r2SCAN+rVV10//rev-vdW-DF2 gives the reaction Ru(CH2CHCHCH2)(PhEt)* → Ru(cyclo[C(CHCH3)CHCHCHCHCH])(CH2CHCHCH2)* + H* on Ru(0001) precovered with 7.5 NH per nm² (1.59 nm² cell, PhEt: ethylbenzene) (remark: the same calculation in rev-vdW-DF2 missed its lab check on clean surfaces' barriers) an intrinsic activation energy of the surface step, from the adsorbed reactant of 0.75 eV, an ETS − E(gas-phase reactant) of -0.84 eV and an ETS(covered) − ETS(clean), both relative to the gas phase of 2.61 eV.
r2SCAN+rVV10 gives a substrate-free ZrO₂ film with a thickness of 7 cation layers, cut parallel to the (001) plane of the polar Pca21 crystal (polar axis ∥ c, adsorbate-free, P+ and P− faces refer to the as-cut slab) (remark: not checked against measurements; the film left that phase as it relaxed, and what it became depends on the search) a slab energy in excess of the bulk crystal divided by the total area of both surfaces of 1.810 J m⁻², a relative energy ΔE referenced to monoclinic P21/c bulk of 465.6 meV per cation and a vacuum level offset ΔE_vac (positive polar face minus negative polar face) of 0.04 eV.
DFT-r2SCAN gives an O atom (bonded to 2 In, 1 Ga and 1 Zn; 3.61 Å from the defect) at interstitial H (charge -1; as a hydroxyl; nearest metals Ga at 2.4 Å, In at 2.5 Å, Ga at 2.8 Å, Ga at 2.9 Å and In at 3.0 Å) in amorphous multicomponent oxide with In, Ga and Zn cations in a mole ratio of 1:2:1 (remark: such values missed their lab check; a learned potential made the glass; it may ionize in a larger cell; metals trap two of the electrons, and in HSE06 such forms are almost never as stable as charge +1; includes a lasting rearrangement of the glass) a C_Q(¹⁷O) of -3.25 MHz and a quadrupolar asymmetry of 0.69.
DFT-r2SCAN predicts that an O atom (bonded to 2 In and 1 Ga; 3.41 Å from the defect) at interstitial H (charge -1; as a hydroxyl; nearest metals In at 2.5 Å, In at 2.7 Å, In at 2.7 Å, In at 2.7 Å and In at 2.8 Å) in a-InGaO (In:Ga = 3:1) (remark: such values missed their lab check; a learned potential made the glass; it may ionize in a larger cell; metals trap two of the electrons, and in HSE06 such forms are almost never as stable as charge +1) has a C_Q(¹⁷O) of 4.42 MHz and a quadrupolar asymmetry of 0.48.